WRuIrCo [Pmmm, #47] was studied in DFT (PBEsol), where its compression modulus equals 345 GPa.

Within PBE+D3(BJ), cubic CsO₄Cl is found to have an electron band mass of 0.57 m_0.